Simulation summary

AlH(CH₃)₂ + SiH₄ → AlH(SiH₃)(CH₃) + CH₄ (silylation, gas phase) by transition-state theory with Eckart tunneling on CCSD(T)//ωB97X-D3(BJ) (remark: not checked against measurements) → log10 rate constant (cm3 molecule-1 s-1, 100 °C, high-P limit) -31.9, log10 rate constant (cm3 molecule-1 s-1, 200 °C, high-P limit) -27.9, log10 rate constant (cm3 molecule-1 s-1, 300 °C, high-P limit) -25.2, log10 rate constant (cm3 molecule-1 s-1, 400 °C, high-P limit) -23.3
the gas-phase reaction C6H5NH2 + SiF(OSiH3)3 → HF + Si(OSiH3)3(NHC6H5), second reactant: a molecular model of a fluoride; surface modeled: silica by transition-state theory with Eckart tunneling on ωB97M-V//ωB97X-D3(BJ) (remark: not checked against measurements) → log10 rate constant (cm3 molecule-1 s-1, 100 °C, high-P limit) -30.2, log10 rate constant (cm3 molecule-1 s-1, 200 °C, high-P limit) -27.5, log10 rate constant (cm3 molecule-1 s-1, 300 °C, high-P limit) -25.7, log10 rate constant (cm3 molecule-1 s-1, 400 °C, high-P limit) -24.4
SiCl₄ + HN(CH₃)₂ → SiCl₃N(CH₃)₂ + HCl (gas-phase protonolysis) by transition-state theory with Eckart tunneling on ωB97M-V//ωB97X-D3(BJ) (remark: this method missed its lab check on rates) → log10 rate constant (cm3 molecule-1 s-1, 100 °C, high-P limit) -19.5, log10 rate constant (cm3 molecule-1 s-1, 200 °C, high-P limit) -18.4, log10 rate constant (cm3 molecule-1 s-1, 300 °C, high-P limit) -17.7, log10 rate constant (cm3 molecule-1 s-1, 400 °C, high-P limit) -17.2
gas-phase reaction HN(CH3)2 + cyclo[NHSiH2NHSiH2] → CH3N(CH3)SiH2NHSiH2NH2, second reactant: a molecular model of a silazane ring of two Si; surface modeled: silicon nitride by transition-state theory with Eckart tunneling on PW6B95-D3(BJ)//ωB97X-D3(BJ) (remark: not checked against measurements; a structure keeps a stray imaginary mode) → log10 rate constant (cm3 molecule-1 s-1, 100 °C, high-P limit) -20.7, log10 rate constant (cm3 molecule-1 s-1, 200 °C, high-P limit) -19.4, log10 rate constant (cm3 molecule-1 s-1, 300 °C, high-P limit) -18.5, log10 rate constant (cm3 molecule-1 s-1, 400 °C, high-P limit) -17.8
MoO₂Cl₂ + SiH₂Cl₂ → MoO₂(SiHCl₂)Cl + HCl (silylation, gas phase) by transition-state theory with Eckart tunneling on r2SCAN-D4//ωB97X-D3(BJ) (remark: not checked against measurements) → log10 rate constant (cm3 molecule-1 s-1, 100 °C, high-P limit) -36.7, log10 rate constant (cm3 molecule-1 s-1, 200 °C, high-P limit) -32.0, log10 rate constant (cm3 molecule-1 s-1, 300 °C, high-P limit) -28.9, log10 rate constant (cm3 molecule-1 s-1, 400 °C, high-P limit) -26.7
the gas-phase protolysis Al(C2H5)3 + CH3OH → Al(C2H5)2(CH3O) + C2H6 by transition-state theory with Eckart tunneling on r2SCAN-D4//ωB97X-D3(BJ) (remark: the same calculation in ωB97M-V missed its lab check on rates; overstated, as the saddle lies below the reactants) → log10 rate constant (cm3 molecule-1 s-1, 100 °C, high-P limit) -9.8, log10 rate constant (cm3 molecule-1 s-1, 200 °C, high-P limit) -10.6, log10 rate constant (cm3 molecule-1 s-1, 300 °C, high-P limit) -11.2, log10 rate constant (cm3 molecule-1 s-1, 400 °C, high-P limit) -11.6
gas-phase reaction MoCl5 + HOSiH2OSiH2OH → Mo(OSiH2OSiH2OH)Cl4 + HCl, second reactant: a molecular model of a pair of neighbouring silanols; surface modeled: silica by transition-state theory with Eckart tunneling on ωB97M-V//ωB97X-D3(BJ) (remark: not checked against measurements; a proton relay through the neighboring OH wasn't searched, and can be far lower) → log10 rate constant (cm3 molecule-1 s-1, 100 °C, high-P limit) -16.1, log10 rate constant (cm3 molecule-1 s-1, 200 °C, high-P limit) -16.2, log10 rate constant (cm3 molecule-1 s-1, 300 °C, high-P limit) -16.2, log10 rate constant (cm3 molecule-1 s-1, 400 °C, high-P limit) -16.2
ZrCl₄ + N₂H₄ → Zr(NH₂NH)Cl₃ + HCl (gas-phase protonolysis) by transition-state theory with Eckart tunneling on r2SCAN-D4//ωB97X-D3(BJ) (remark: the same calculation in ωB97M-V missed its lab check on rates) → log10 rate constant (cm3 molecule-1 s-1, 100 °C, high-P limit) -16.2, log10 rate constant (cm3 molecule-1 s-1, 200 °C, high-P limit) -15.5, log10 rate constant (cm3 molecule-1 s-1, 300 °C, high-P limit) -15.1, log10 rate constant (cm3 molecule-1 s-1, 400 °C, high-P limit) -14.7
gas-phase ligand exchange between TaBr₅ and SiH₂Cl₂ to form TaHBr₄ and SiHBrCl₂ by transition-state theory with Eckart tunneling on PBE0-D3(BJ)//ωB97X-D3(BJ) (remark: not checked against measurements) → log10 rate constant (cm3 molecule-1 s-1, 100 °C, high-P limit) -23.2, log10 rate constant (cm3 molecule-1 s-1, 200 °C, high-P limit) -21.5, log10 rate constant (cm3 molecule-1 s-1, 300 °C, high-P limit) -20.4, log10 rate constant (cm3 molecule-1 s-1, 400 °C, high-P limit) -19.7
gas-phase reaction Si(CH3)3(N(CH3)2) + SiH(OSiH3)3 → Si(CH3)3(Si(OSiH3)3) + HN(CH3)2, second reactant: a molecular model of a hydride; surface modeled: silica by transition-state theory with Eckart tunneling on PW6B95-D3(BJ)//ωB97X-D3(BJ) (remark: not checked against measurements) → log10 rate constant (cm3 molecule-1 s-1, 100 °C, high-P limit) -42.2, log10 rate constant (cm3 molecule-1 s-1, 200 °C, high-P limit) -36.7, log10 rate constant (cm3 molecule-1 s-1, 300 °C, high-P limit) -33.1, log10 rate constant (cm3 molecule-1 s-1, 400 °C, high-P limit) -30.6
gas-phase ligand exchange between Al(CH₃)₂Cl and SiCl₄ to form Al(CH₃)Cl₂ and SiCl₃CH₃ by transition-state theory with Eckart tunneling on r2SCAN-D4//ωB97X-D3(BJ) (remark: not checked against measurements) → log10 rate constant (cm3 molecule-1 s-1, 100 °C, high-P limit) -27.7, log10 rate constant (cm3 molecule-1 s-1, 200 °C, high-P limit) -25.2, log10 rate constant (cm3 molecule-1 s-1, 300 °C, high-P limit) -23.4, log10 rate constant (cm3 molecule-1 s-1, 400 °C, high-P limit) -22.2
gas-phase silylation Pt(CH3)3Cp + Si2H6 → Pt(SiH3)(CH3)2Cp + SiH3CH3 by transition-state theory with Eckart tunneling on ωB97M-V//ωB97X-D3(BJ) (remark: not checked against measurements; part of the path wasn't followed, so the barrier may be higher) → log10 rate constant (cm3 molecule-1 s-1, 100 °C, high-P limit) -36.3, log10 rate constant (cm3 molecule-1 s-1, 200 °C, high-P limit) -32.0, log10 rate constant (cm3 molecule-1 s-1, 300 °C, high-P limit) -29.2, log10 rate constant (cm3 molecule-1 s-1, 400 °C, high-P limit) -27.2
SiHCl₃ + NH₂ → SiCl₃ + NH₃ (abstraction, gas phase) by transition-state theory with Eckart tunneling on ωB97M-V//ωB97X-D3(BJ) → log10 rate constant (cm3 molecule-1 s-1, 100 °C, high-P limit) -14.7, log10 rate constant (cm3 molecule-1 s-1, 200 °C, high-P limit) -14.3, log10 rate constant (cm3 molecule-1 s-1, 300 °C, high-P limit) -13.9, log10 rate constant (cm3 molecule-1 s-1, 400 °C, high-P limit) -13.7
Si(CH₃)₄ + Si₂H₆ → CH₃Si(CH₃)₂SiH₃ + SiH₃CH₃ (silylation, gas phase) by transition-state theory with Eckart tunneling on r2SCAN-D4//ωB97X-D3(BJ) (remark: not checked against measurements) → log10 rate constant (cm3 molecule-1 s-1, 100 °C, high-P limit) -62.5, log10 rate constant (cm3 molecule-1 s-1, 200 °C, high-P limit) -52.4, log10 rate constant (cm3 molecule-1 s-1, 300 °C, high-P limit) -45.7, log10 rate constant (cm3 molecule-1 s-1, 400 °C, high-P limit) -41.1
gas-phase ligand exchange between B(CH₃)₃ and Si₂H₆ to form BH(CH₃)₂ and CH₃SiH₂SiH₃ by transition-state theory with Eckart tunneling on CCSD(T)//ωB97X-D3(BJ) (remark: not checked against measurements) → log10 rate constant (cm3 molecule-1 s-1, 100 °C, high-P limit) -31.4, log10 rate constant (cm3 molecule-1 s-1, 200 °C, high-P limit) -27.9, log10 rate constant (cm3 molecule-1 s-1, 300 °C, high-P limit) -25.5, log10 rate constant (cm3 molecule-1 s-1, 400 °C, high-P limit) -23.9
insertion channel of the gas-phase SiCl₂ + TiF₄ reaction leading to Ti(SiCl₂F)F₃ by transition-state theory with Eckart tunneling on CCSD(T)//ωB97X-D3(BJ) (remark: the same calculation in ωB97M-V missed its lab check on rates; a lower saddle may exist; may be far slower at low pressure; its basis overbinds saddles with such heavy atoms, so the barrier is probably too low) → log10 rate constant (cm3 molecule-1 s-1, 100 °C, high-P limit) -14.6, log10 rate constant (cm3 molecule-1 s-1, 200 °C, high-P limit) -14.5, log10 rate constant (cm3 molecule-1 s-1, 300 °C, high-P limit) -14.4, log10 rate constant (cm3 molecule-1 s-1, 400 °C, high-P limit) -14.3
addition reaction MoO₂I₂ + NH₃ → MoO(NH₂)(OH)I₂ in the gas phase by transition-state theory with Eckart tunneling on ωB97M-V//ωB97X-D3(BJ) (remark: not checked against measurements; may be far slower at low pressure) → log10 rate constant (cm3 molecule-1 s-1, 100 °C, high-P limit) -27.6, log10 rate constant (cm3 molecule-1 s-1, 200 °C, high-P limit) -24.7, log10 rate constant (cm3 molecule-1 s-1, 300 °C, high-P limit) -22.8, log10 rate constant (cm3 molecule-1 s-1, 400 °C, high-P limit) -21.3
oxygen-transfer redox reaction WO₂Cl₂(g) + CO(g) → WOCl₂(g) + CO₂(g) by transition-state theory with Eckart tunneling on PBE0-D3(BJ)//ωB97X-D3(BJ) (remark: the same calculation in ωB97M-V missed its lab check on rates; needs a change of spin, so may be far slower; strong spin-orbit coupling is left out) → log10 of the high-pressure rate constant k_∞ (cm³ molecule⁻¹ s⁻¹) on the singlet potential energy surface at T = 100 °C -25.5, log10 of the high-pressure rate constant k_∞ (cm³ molecule⁻¹ s⁻¹) on the singlet potential energy surface at T = 200 °C -23.0, log10 of the high-pressure rate constant k_∞ (cm³ molecule⁻¹ s⁻¹) on the singlet potential energy surface at T = 300 °C -21.3, log10 of the high-pressure rate constant k_∞ (cm³ molecule⁻¹ s⁻¹) on the singlet potential energy surface at T = 400 °C -20.1
the gas-phase ligand exchange CrO2Cl2 + AlH3 → CrH(O)2Cl + AlH2Cl by transition-state theory with Eckart tunneling on CCSD(T)//ωB97X-D3(BJ) (remark: not checked against measurements; overstated, as the saddle lies below the reactants; the pair may be trapped as a complex; its basis overbinds saddles with such heavy atoms, so the barrier is probably too low) → log10 rate constant (cm3 molecule-1 s-1, 100 °C, high-P limit) -11.4, log10 rate constant (cm3 molecule-1 s-1, 200 °C, high-P limit) -11.7, log10 rate constant (cm3 molecule-1 s-1, 300 °C, high-P limit) -11.9, log10 rate constant (cm3 molecule-1 s-1, 400 °C, high-P limit) -12.0
gas-phase reaction C6H5NH2 + Si(NH2)4 → NH3 + Si(NH2)3(NHC6H5), second reactant: a molecular model of an amino group; surface modeled: silicon nitride by transition-state theory with Eckart tunneling on PBE0-D3(BJ)//ωB97X-D3(BJ) (remark: not checked against measurements) → log10 rate constant (cm3 molecule-1 s-1, 100 °C, high-P limit) -29.4, log10 rate constant (cm3 molecule-1 s-1, 200 °C, high-P limit) -26.5, log10 rate constant (cm3 molecule-1 s-1, 300 °C, high-P limit) -24.6, log10 rate constant (cm3 molecule-1 s-1, 400 °C, high-P limit) -23.2
addition reaction MoO₂Cl₂ + Si₂H₆ → MoO(SiH₃O)(SiH₃)Cl₂ in the gas phase by transition-state theory with Eckart tunneling on r2SCAN-D4//ωB97X-D3(BJ) (remark: not checked against measurements; may be far slower at low pressure) → log10 rate constant (cm3 molecule-1 s-1, 100 °C, high-P limit) -33.1, log10 rate constant (cm3 molecule-1 s-1, 200 °C, high-P limit) -29.2, log10 rate constant (cm3 molecule-1 s-1, 300 °C, high-P limit) -26.7, log10 rate constant (cm3 molecule-1 s-1, 400 °C, high-P limit) -24.9
the gas-phase ligand exchange HfCl4 + SiH2I2 → HfCl3I + SiH2ClI by transition-state theory with Eckart tunneling on r2SCAN-D4//ωB97X-D3(BJ) (remark: not checked against measurements) → log10 rate constant (cm3 molecule-1 s-1, 100 °C, high-P limit) -26.3, log10 rate constant (cm3 molecule-1 s-1, 200 °C, high-P limit) -23.9, log10 rate constant (cm3 molecule-1 s-1, 300 °C, high-P limit) -22.3, log10 rate constant (cm3 molecule-1 s-1, 400 °C, high-P limit) -21.1
gas-phase abstraction Nb((CH3)3CN)(N(CH3)2)3 + H → Nb(CH3C(CH2)(CH3)N)(N(CH3)2)3 + H2 by transition-state theory with Eckart tunneling on ωB97M-V//ωB97X-D3(BJ) (remark: not checked against measurements) → log10 rate constant (cm3 molecule-1 s-1, 100 °C, high-P limit) -16.0, log10 rate constant (cm3 molecule-1 s-1, 200 °C, high-P limit) -14.9, log10 rate constant (cm3 molecule-1 s-1, 300 °C, high-P limit) -14.0, log10 rate constant (cm3 molecule-1 s-1, 400 °C, high-P limit) -13.4
gas-phase reaction MoO2Br2 + SiH(OSiH3)3 → MoH(O)2Br + SiBr(OSiH3)3, second reactant: a molecular model of a hydride; surface modeled: silica by transition-state theory with Eckart tunneling on PBE0-D3(BJ)//ωB97X-D3(BJ) (remark: not checked against measurements) → log10 rate constant (cm3 molecule-1 s-1, 100 °C, high-P limit) -29.0, log10 rate constant (cm3 molecule-1 s-1, 200 °C, high-P limit) -26.2, log10 rate constant (cm3 molecule-1 s-1, 300 °C, high-P limit) -24.4, log10 rate constant (cm3 molecule-1 s-1, 400 °C, high-P limit) -23.2
gas-phase oxidative addition Ir(acac)(cod) + HCl → IrH(acac)(cod)Cl, acac: acetylacetonate, cod: 1,5-cyclooctadiene by transition-state theory with Eckart tunneling on PBE0-D3(BJ)//ωB97X-D3(BJ) (remark: the same calculation in ωB97M-V missed its lab check on rates; may be far slower at low pressure) → log10 rate constant (cm3 molecule-1 s-1, 100 °C, high-P limit) -17.2, log10 rate constant (cm3 molecule-1 s-1, 200 °C, high-P limit) -16.4, log10 rate constant (cm3 molecule-1 s-1, 300 °C, high-P limit) -15.9, log10 rate constant (cm3 molecule-1 s-1, 400 °C, high-P limit) -15.5
gas-phase ligand exchange Mo(N(CH3)2)4 + BH3 → MoH(N(CH3)2)3 + BH2N(CH3)2 by transition-state theory with Eckart tunneling on PW6B95-D3(BJ)//ωB97X-D3(BJ) (remark: not checked against measurements; in ωB97M-V at 300 °C it's limited by collisions, so only an upper bound; needs a change of spin, so may be far slower; overstated, as the saddle lies below the reactants) → log10 of the high-pressure rate constant k_∞ (cm³ molecule⁻¹ s⁻¹) on the singlet potential energy surface at T = 100 °C -9.2, log10 of the high-pressure rate constant k_∞ (cm³ molecule⁻¹ s⁻¹) on the singlet potential energy surface at T = 200 °C -9.2, log10 of the high-pressure rate constant k_∞ (cm³ molecule⁻¹ s⁻¹) on the singlet potential energy surface at T = 300 °C -9.1, log10 of the high-pressure rate constant k_∞ (cm³ molecule⁻¹ s⁻¹) on the singlet potential energy surface at T = 400 °C -9.1
MoO₂F₂ + CH₃ → MoO₂F + CH₃F (abstraction, gas phase) by transition-state theory with Eckart tunneling on CCSD(T)//ωB97X-D3(BJ) (remark: not checked against measurements; a large T1 diagnostic; its basis overbinds saddles with such heavy atoms, so the barrier is probably too low) → log10 rate constant (cm3 molecule-1 s-1, 100 °C, high-P limit) -29.7, log10 rate constant (cm3 molecule-1 s-1, 200 °C, high-P limit) -26.2, log10 rate constant (cm3 molecule-1 s-1, 300 °C, high-P limit) -23.8, log10 rate constant (cm3 molecule-1 s-1, 400 °C, high-P limit) -22.2
gas-phase reaction MoOF4 + cyclo[NHSiH2NHSiH2] → MoO(NHSiH2NHSiH2F)F3, second reactant: a molecular model of a silazane ring of two Si; surface modeled: silicon nitride by transition-state theory with Eckart tunneling on CCSD(T)//ωB97X-D3(BJ) (remark: not checked against measurements; a structure keeps a stray imaginary mode; overstated, as the saddle lies below the reactants; its basis overbinds saddles with such heavy atoms, so the barrier is probably too low) → log10 rate constant (cm3 molecule-1 s-1, 100 °C, high-P limit) -9.6, log10 rate constant (cm3 molecule-1 s-1, 200 °C, high-P limit) -10.2, log10 rate constant (cm3 molecule-1 s-1, 300 °C, high-P limit) -10.9, log10 rate constant (cm3 molecule-1 s-1, 400 °C, high-P limit) -11.5
SiHCl₃ + N₂H₄ → SiCl₃NHNH₂ + H₂ (gas-phase protonolysis) by transition-state theory with Eckart tunneling on PW6B95-D3(BJ)//ωB97X-D3(BJ) (remark: the same calculation in ωB97M-V missed its lab check on rates) → log10 rate constant (cm3 molecule-1 s-1, 100 °C, high-P limit) -32.5, log10 rate constant (cm3 molecule-1 s-1, 200 °C, high-P limit) -28.9, log10 rate constant (cm3 molecule-1 s-1, 300 °C, high-P limit) -26.3, log10 rate constant (cm3 molecule-1 s-1, 400 °C, high-P limit) -24.5
gas-phase reaction Zr(N(CH3)2)4 + cyclo[OSiH2OSiH2] → Zr(OSiH2OSiH2N(CH3)2)(N(CH3)2)3, second reactant: a molecular model of a siloxane ring of two Si; surface modeled: silica by transition-state theory with Eckart tunneling on ωB97M-V//ωB97X-D3(BJ) (remark: not checked against measurements; in ωB97M-V at 300 °C it's limited by collisions, so only an upper bound; overstated, as the saddle lies below the reactants) → log10 rate constant (cm3 molecule-1 s-1, 100 °C, high-P limit) -9.6, log10 rate constant (cm3 molecule-1 s-1, 200 °C, high-P limit) -9.5, log10 rate constant (cm3 molecule-1 s-1, 300 °C, high-P limit) -9.5, log10 rate constant (cm3 molecule-1 s-1, 400 °C, high-P limit) -9.4
gas-phase reaction HfCp2Cl2 + C6H5OH → Hf(OC6H5)CpCl2 + CpH, second reactant: a molecular model of a phenolic hydroxyl; surface modeled: an oxidised carbon mask, or a resist by transition-state theory with Eckart tunneling on ωB97M-V//ωB97X-D3(BJ) (remark: not checked against measurements; part of the path wasn't followed, so the barrier may be higher) → log10 rate constant (cm3 molecule-1 s-1, 100 °C, high-P limit) -25.1, log10 rate constant (cm3 molecule-1 s-1, 200 °C, high-P limit) -23.3, log10 rate constant (cm3 molecule-1 s-1, 300 °C, high-P limit) -22.1, log10 rate constant (cm3 molecule-1 s-1, 400 °C, high-P limit) -21.2
PtCl₂(CO)₂ + SiCl₃ → PtCl(CO)₂ + SiCl₄ (abstraction, gas phase) by transition-state theory with Eckart tunneling on PBE0-D3(BJ)//ωB97X-D3(BJ) (remark: not checked against measurements; overstated, as the saddle lies below the reactants; strong spin-orbit coupling is left out) → log10 rate constant (cm3 molecule-1 s-1, 100 °C, high-P limit) -10.2, log10 rate constant (cm3 molecule-1 s-1, 200 °C, high-P limit) -11.2, log10 rate constant (cm3 molecule-1 s-1, 300 °C, high-P limit) -11.8, log10 rate constant (cm3 molecule-1 s-1, 400 °C, high-P limit) -12.3